compound  space group  theory  remark  energy of mixing from BeCdSn2As4 and BeCdPb2As4 in the I-42m structure [meV/atom]
BeCdSnPbAs<sub>4</sub>  I-4, No. 82  vdW-DF3-opt2  doubtful: it includes the strain energy of another functional's geometry  -0.099